According to BLYP, Ga2BAs2Sb [Imm2] has a m_h* (harmonic average over directions) of 0.109 m₀. According to r2SCAN meta-GGA, Cd2SPo [I-42d] has a m_h* (harmonic average over directions) of 0.125 m₀. At the r2SCAN meta-GGA level, K2Li3AgV2O8 [P-4] (remark: doubtful) shows a m_h* (harmonic average over directions) of 5.504 m₀. At the rev-vdW-DF2 level, a sheet of WMo2SSe5 [Cm] (1 layer) shows a m_h* (harmonic average over directions) of 0.589 m₀. According to r2SCAN meta-GGA, ordered Zn0.6Cd0.2Hg0.2Se0.2Te0.8 [Pm] has a m_h* (harmonic average over directions) of 0.173 m₀. At the DFT (PBEsol) level, RbHI2 [I4/mcm] shows a m_h* (harmonic average over directions) of 0.762 m₀, a Voigt–Reuss–Hill shear modulus of 5.14 GPa, an aggregate Young's modulus Y (VRH) of 13.16 GPa, an elastic tensor component C11 of 19.19 GPa, an elastic tensor component C12 of 9.79 GPa and an elastic tensor component C13 of 6.05 GPa. At the SCAN level, ScGeBiTe4 [R3m] shows a m_h* (harmonic average over directions) of 0.316 m₀. According to r2SCAN meta-GGA, CrSbSe [P2_13] has a m_h* (harmonic average over directions) of 0.530 m₀ and a max. atomic spin moment m_s of 3.160 Bohr magnetons. According to r2SCAN-L, ordered Ba0.5Sr0.25Ca0.25Se0.5S0.5 [P2/m] has a m_h* (harmonic average over directions) of 0.600 m₀. At the r2SCAN meta-GGA level, Tl5BiSe4 [C2/m] shows a m_h* (harmonic average over directions) of 0.348 m₀. According to DFT (PBEsol), YInSe3 [P2_1/m] has a m_h* (harmonic average over directions) of 0.398 m₀, a Voigt–Reuss–Hill shear modulus of 9.71 GPa, an aggregate Young's modulus Y (VRH) of 25.84 GPa, a ν_VRH of 0.330 and a polycrystalline longitudinal elastic wave velocity v_l of 2.768 km s⁻¹. According to LAK, BeAg2SiTe2Se2 [C2] (remark: doubtful) has a m_h* (harmonic average over directions) of 0.868 m₀.